DFT results

[PBEsol] intermetallic YSc2Al (P4/mmm), Al_Y^{×}, cell size N_atoms = 32: DOS within ~0.4 eV of E_F = 1.190 states/eV per atom
[MS-B86bl] intermetallic Ni2CuAg5Al2 (Pm) (remark: doubtful: it includes the strain energy of another functional's geometry): formation energy = 0.10 eV per atom
[r2SCAN+D3(BJ)] Ta2WMo2S10 (Cm): formation energy = -1.13 eV per atom
[r2SCAN] Co2Si (Pnma), Al substituting for Co (site 2 of 2), 1 in 16: DOS within ~0.4 eV of E_F = 0.581 states/eV per atom, spin polarisation of the electronic states near the Fermi level = -26.82 %, total spin magnetic moment of the cell = 9.13 μB, maximum local spin moment = 1.035 μB
[r2SCAN] trirutile magnesium tantalate, Re_Ta, site fraction 1/8: a-axis length = 4.712 Å, lattice constant c = 9.196 Å, mean dopant-site bond length (CN = 6) = 1.969 Å, relative variation of the volume per atom = -0.481 %
[rev-vdW-DF2] strontium palladium indium silicide (SrPd2InSi) (P4/nmm), Pd_In^{×}, relative to the pure elements, supercell of 30 atoms (remark: doubtful: it includes the strain energy of another functional's geometry): formation energy = 0.04 eV
[r2SCAN] magnesium mercury zinc telluride (MgHgZnTe3) (Cm), Cu_Hg, site fraction 1/6: energy of substitution = 0.78 eV
[HSE06] intermetallic PdAu3In2 (C2/m), (100) surface, 12.0 Å thick film: electron work function = 4.37 eV
[HSE06] Ti6CBi2 (I4/mmm), (101) surface, 9.7 Å film (remark: doubtful: it includes the strain energy of another functional's geometry): surface energy = 1.24 J/m²
[LDA] dinickel germanide (Ni2Ge) (P6_3/mmc), Fe_Ni (11-fold site), site fraction 1/24 (remark: doubtful): energy of substitution = 0.45 eV
[PBEsol] intermetallic Mg4In3Ga (P4/mmm), (110) surface, 11.3 Å thick film (remark: doubtful): DOS within ~0.2 eV of E_F = 0.505 states/eV per atom
[r2SCAN] niobium molybdenum silicide (Nb2MoSi2) (P4/mbm), C_i^{×}, cell size N_atoms = 30: maximum atomic displacement in the host lattice = 0.206 Å
[r2SCANh] magnesium orthosilicate (Mg2SiO4) (Cmc2_1), W_Si, site fraction 1/10 (remark: doubtful: the run may have ended in a false, metastable or unconverged electronic or spin state): theoretical largest energy gap near the Fermi level = 2.034 eV, theoretical energy gap between occupied and unoccupied states = 1.756 eV, total spin magnetic moment of the cell = 2 μB, maximum local spin moment = 0.971 μB; vs experiment: undoped Mg2SiO4 (forsterite, Pnma): band gap 8.8 eV
[LDA] TaMnRuGa (F-43m), (110) surface, 6.4 Å film (remark: doubtful: it includes the strain energy of another functional's geometry): surface energy = 2.65 J/m²
[PBEsol+DMFT] gadolinium copper oxide (GdCuO3) (R-3c), Cd_Cu, site fraction 1/8: maximum PM-phase persistent d-shell moment = 0.173 μB, largest instantaneous d-shell magnetic moment = 0.952 μB
[Stillinger-Weber (force field)] CdZn2STe2 (P3m1) (remark: without LO-TO splitting): top zone-centre optical mode = 411 cm⁻¹